LAK on r2SCAN geometries gives an O atom (bonded to 3 Ga; to 3 Ga and 1 Zn without the defect; 3.06 Å from the defect) at an O vacancy (charge 0; the missing O was bonded to 2 Ga and 1 Zn; nearest metals Ga at 1.3 Å, Zn at 1.8 Å, Ga at 2.4 Å, Ga at 2.9 Å and Zn at 3.5 Å) in amorphous gallium zinc oxide with an atomic Ga:Zn ratio of 5:1 (remark: such values missed their lab check; a learned potential made the glass) a C_Q (e²qQ/h) of ¹⁷O of 3.53 MHz. DFT (r2SCAN) predicts that a Ga atom (bonded to 4 O; to 5 O without the defect; 2.14 Å from the defect) at an O vacancy (charge +2; the missing O was bonded to 2 Ga and 2 Zn; nearest metals Ga at 2.1 Å, Ga at 2.3 Å, Zn at 2.4 Å, Zn at 2.7 Å and Ga at 3.6 Å) in amorphous Ga-Zn oxide (Ga:Zn = 2:1) (remark: such values missed their lab check; a learned potential made the glass) has a C_Q(⁷¹Ga) of -13.8 MHz and an electric field gradient asymmetry parameter of 0.58. PBEsol on r2SCAN geometries gives B on W's site in amorphous W4N (mean over sites) (remark: not checked against measurements; a learned potential made the glass; some hops don't start from their lowest state; sites were chosen for an easy hop of the host's atom) a vacancy binding energy, Eb, with a neighbouring W vacancy (positive if attractive) of -0.41 eV, a migration energy for exchange with a neighbouring W vacancy of 0.59 eV and an activation energy of the vacancy hop relative to that of W itself (difference in barriers minus vacancy binding) of 0.03 eV. DFT (r2SCAN) predicts that a-In-Sn-O (In:Sn = 5:1) containing an H_i defect (charge state -1, H forms a hydroxyl on an O with three In neighbours (2.18, 2.32, 2.38 Å), nearest other O 1.7 Å from H) (remark: a learned potential made the glass; this method's wavenumbers just missed their lab check) has a harmonic O–H stretch wavenumber of 3377 cm^-1, a d_O-H of 0.980 Å and a QB(H) of 0.59 e.